DFT results

BiSbO3 [R3c, No. 161]
functional: HSE06 hybrid DFT
calculated band gap Eg: 4.0 eV

Pt3AuInBi2Te [P3m1]
functional: r2SCAN meta-GGA
cell volume per atom: 23 A^3/atom

Hg2TaNbH2S4 [P3m1, No. 156]
functional: r2SCAN+rVV10
cell volume per atom: 17 A^3/atom

CoCr3RhO12 [P-1, No. 2]
functional: r2SCAN+U
cell volume per atom: 15 A^3/atom

NaLiBaGaAlO2N2 [P2/m, No. 10]
functional: r2SCAN meta-GGA
bulk elastic modulus: 100 GPa

Sr2BiCoTi2O9 [P-3m1, No. 164]
functional: r2SCAN+rVV10
theoretical density: 6.68 g/cm^3
ΔE vs. competing phases: 61 meV/atom
E_coh per atom: 5.87 eV per atom

HfTa4AlGe2 [I4/mcm, No. 140]
functional: r2SCAN, from the Fermi surface
directionally averaged Drude plasma energy: 2.95 eV

2H-LiTaS2
functional: r2SCAN meta-GGA
theoretical density: 6.67 g/cm^3
ΔE vs. competing phases: -48 meV/atom
E_coh per atom: 5.31 eV per atom

YZnAl [P63/mmc, No. 194]
functional: r2SCAN, with independent particles
optical constant k of the film at 365 nm: 2.39
n_film(365 nm): 2.80

SrRhAl4Si2 [R-3m]
functional: r2SCAN meta-GGA
cell volume per atom: 20 A^3/atom

YAg2Zn2(AsO4)3 [I41/acd, No. 142], temperature: 300
functional: Boltzmann equation in r2SCAN
mean phonon thermal conductivity at room temperature calculated with the r2SCAN functional: 1.75 W/mK
300 K lattice thermal conductivity (LTC) in the lowest-κ direction from r2SCAN Boltzmann transport calculations: 1.56 W/mK
ratio of maximum to minimum directional lattice thermal conductivity at room temperature from the Boltzmann transport equation with the r2SCAN functional: 1.36
r2SCAN average phonon linewidth-to-frequency ratio at room temperature: 3.6 %
relative coherence contribution to the lattice thermal conductivity at room temperature (BTE, r2SCAN): 37.97 %

Rb4NaLu3Ta2O12 [P21212, No. 18]
functional: r2SCANh
magnetic moment: 0.0 μB per atom

NaAlSn4Ge [P1, No. 1], temperature: 300
functional: r2SCAN+rVV10
κL along the highest-κ direction at room temperature (r2SCAN, BTE): 2.44 W/mK
κL (avg., isotopically pure, 300 K, r2SCAN-BTE): 2.20 W/mK
4-phonon to total scattering rate ratio for heat-carrying modes (phonon BTE, r2SCAN, 300 K): 13.2 %
r2SCAN BTE mean free path Λ50 at 50% thermal conductivity accumulation at room temperature: 92.3 nm
lattice thermal conductivity along the a axis at room temperature from the Boltzmann transport equation with r2SCAN: 1.95 W/mK
lattice thermal cond. κ_latt ∥ b (T = 300 K, r2SCAN, Boltzmann eq.): 2.41 W/mK

RbTlZnSiTe4 [C2/c, No. 15]
functional: HSE06 hybrid DFT
E_form: -0.5 eV per atom

In3S4 [Fd-3m]
functional: r2SCAN with the coupling to phonons
Sommerfeld constant from r2SCAN with any spin-orbit coupling correction included: 12.93 mJ/(mol K²)

CaPt3O6 [C2/m, No. 12]
functional: r2SCAN meta-GGA
lattice thermal conductivity along the a axis at room temperature from the Boltzmann transport equation with r2SCAN: 23.09 W/mK
lattice thermal cond. κ_latt ∥ b (T = 300 K, r2SCAN, Boltzmann eq.): 27.61 W/mK
c-axis lattice thermal conductivity at room temperature from the Boltzmann transport equation with r2SCAN: 10.07 W/mK
r2SCAN BTE mean free path Λ50 at 50% thermal conductivity accumulation at room temperature: 72.6 nm
κL (avg., isotopically pure, 300 K, r2SCAN-BTE): 19.21 W/mK
4-phonon to total scattering rate ratio for heat-carrying modes (phonon BTE, r2SCAN, 300 K): 5.1 %

HoRuB2 [Pnma]
functional: linear response in PBEsol
EPC constant λ: 0.97

LiBa3Zn2Si3 [P-62m, No. 189], spin-orbit: if heavy
functional: linear response in r2SCAN
EPC constant λ: 0.36

Ge2SeS [P21/m, No. 11]
functional: an independent-particle absorption spectrum (r2SCAN+D4, shifted to HSE06's gap)
calculated energy of the absorption threshold above the fundamental gap: 0.25 eV
birefringence at 589 nm: 0.284
RI at 589 nm: 4.12

NiAs-type FeN, (10-10) surface plane
functional: r2SCAN meta-GGA
γ_surf: 1.4 J/m^2

Ga3AsSe3 [R3m, No. 160]
functional: r2SCAN+rVV10
magnetic moment: 0.0 μB per atom

Pt3SeS2 [C2/c, No. 15]
functional: HSE06 hybrid DFT
calculated band gap Eg: 1.6 eV

Bi2Ta3Nb3S12 [P-62m], temperature: 300
functional: Boltzmann equation in r2SCAN
r2SCAN average phonon linewidth-to-frequency ratio at room temperature: 0.6 %
relative coherence contribution to the lattice thermal conductivity at room temperature (BTE, r2SCAN): 2.36 %

MgCdHf2N4 [R3m, No. 160]
functional: r2SCAN+rVV10
cell volume per atom: 13 A^3/atom